Simulation summary

We ran HSE06@PBE on MgGa2GeN4 (I-4) and found that its calculated widest band gap in the vicinity of the Fermi level is 3.278 eV and its calculated ε(lowest unoccupied) − ε(highest occupied) is 3.278 eV.
When a neutral Sn monovacancy in Sn2SiGeO8 (Immm) (24 atoms/cell) is calculated with PBE (remark: doubtful: the moment doesn't fit the electron count, so bands are partly filled on this k-mesh), the calculated widest band gap in the vicinity of the Fermi level is 1.243 eV and the calculated ε(lowest unoccupied) − ε(highest occupied) is 0.000 eV.
When W3MoO12 (P4) is calculated with PBE, the calculated widest band gap in the vicinity of the Fermi level is 0.443 eV and the calculated ε(lowest unoccupied) − ε(highest occupied) is 0.443 eV.
When Ge at the As position (site 2 of 2) in Li7VAs4 (C2/c) (site fraction 1/8) is calculated with PBEsol, the calculated widest band gap in the vicinity of the Fermi level is 0.565 eV and the calculated ε(lowest unoccupied) − ε(highest occupied) is 0.000 eV.